Calculated properties

crystal	symmetry	case	functional	remark	result
cubic AlPt	P213	Pt vacancy (V_{Pt})	PBEsol + dilute-defect thermodynamics with r2SCAN vibrations	the same calculation in r2SCAN missed its lab check on diffusion in compounds	lg cd at thermal equilibrium, 400 °C, stoichiometric material, cd per lattice site -11.0; log₁₀ of the thermal-equilibrium defect concentration per lattice site at 400 °C for an 0.2 at.% Al excess -4.8; log₁₀ of the thermal-equilibrium defect concentration per lattice site at 400 °C for an 0.2 at.% Pt excess -15.3
orthorhombic yttrium monosilicide (YSi)	Cmcm	antisite Y on the Si sublattice (Y_{Si})	RPBE + dilute-defect thermodynamics with r2SCAN vibrations	not checked against measurements	lg cd at thermal equilibrium, 400 °C, stoichiometric material, cd per lattice site -31.6; log₁₀ of the thermal-equilibrium defect concentration per lattice site at 400 °C for an 0.2 at.% Si excess -45.8; log₁₀ of the thermal-equilibrium defect concentration per lattice site at 400 °C for an 0.2 at.% Y excess -8.9
hexagonal YAl3	P63/mmc	Al vacancy (V_{Al})	RPBE + dilute-defect thermodynamics with r2SCAN vibrations	the same calculation in r2SCAN missed its lab check on diffusion in compounds	lg cd at thermal equilibrium, 400 °C, stoichiometric material, cd per lattice site -9.7; log₁₀ of the thermal-equilibrium defect concentration per lattice site at 400 °C for an 0.2 at.% Al excess -11.6; log₁₀ of the thermal-equilibrium defect concentration per lattice site at 400 °C for an 0.2 at.% Y excess -6.2
cubic AlSc	Pm-3m	Sc vacancy (V_{Sc})	PBEsol + dilute-defect thermodynamics with r2SCAN vibrations	the same calculation in r2SCAN missed its lab check on diffusion in compounds	lg cd at thermal equilibrium, 400 °C, stoichiometric material, cd per lattice site -6.8; log₁₀ of the thermal-equilibrium defect concentration per lattice site at 400 °C for an 0.2 at.% Al excess -5.0; log₁₀ of the thermal-equilibrium defect concentration per lattice site at 400 °C for an 0.2 at.% Sc excess -8.5
Zr3Al	Pm-3m	Zr vacancy	r2SCAN + dilute-defect thermodynamics with r2SCAN vibrations	this method missed its lab check on diffusion in compounds	lg cd at thermal equilibrium, 400 °C, stoichiometric material, cd per lattice site -15.4; log₁₀ of the thermal-equilibrium defect concentration per lattice site at 400 °C for an 0.2 at.% Al excess -14.7; log₁₀ of the thermal-equilibrium defect concentration per lattice site at 400 °C for an 0.2 at.% Zr excess -16.1
cubic AlMo3	Pm-3n	Al interstitial (Al_{i}), lowest-energy non-dumbbell interstitial found, in an open site	RPBE + dilute-defect thermodynamics with r2SCAN vibrations	not checked against measurements	lg cd at thermal equilibrium, 400 °C, stoichiometric material, cd per lattice site -45.4; log₁₀ of the thermal-equilibrium defect concentration per lattice site at 400 °C for an 0.2 at.% Al excess -41.1; log₁₀ of the thermal-equilibrium defect concentration per lattice site at 400 °C for an 0.2 at.% Mo excess -49.7
hexagonal niobium disilicide (NbSi2)	P6222	Si vacancy (V_{Si})	RPBE + dilute-defect thermodynamics with r2SCAN vibrations	the same calculation in r2SCAN missed its lab check on diffusion in compounds	lg cd at thermal equilibrium, 400 °C, stoichiometric material, cd per lattice site -15.7; log₁₀ of the thermal-equilibrium defect concentration per lattice site at 400 °C for an 0.2 at.% Nb excess -9.1; log₁₀ of the thermal-equilibrium defect concentration per lattice site at 400 °C for an 0.2 at.% Si excess -22.0
ScSi	Cmcm	interstitial Si, in an open site, not as a dumbbell, lowest such form found	r2SCAN + dilute-defect thermodynamics with r2SCAN vibrations	not checked against measurements	lg cd at thermal equilibrium, 400 °C, stoichiometric material, cd per lattice site -23.3; log₁₀ of the thermal-equilibrium defect concentration per lattice site at 400 °C for an 0.2 at.% Sc excess -36.1; log₁₀ of the thermal-equilibrium defect concentration per lattice site at 400 °C for an 0.2 at.% Si excess -14.5